DFT results

low-density a-InGaZnO4 (ρ = 5.24 g/cm³), O atom (bonded to 2 In and 2 Zn; 3.13 Å from the defect) at an O vacancy holding one H (charge +1; as H on metal; the missing O was bonded to 1 In, 1 Ga and 1 Zn; nearest metals Ga at 1.5 Å, Zn at 2.4 Å, In at 3.3 Å, Zn at 3.4 Å and Zn at 3.4 Å)
functional: LAK on r2SCAN geometries
remark: such values missed their lab check; a learned potential made the glass
oxygen-17 quadrupolar coupling C_Q: 2.76 MHz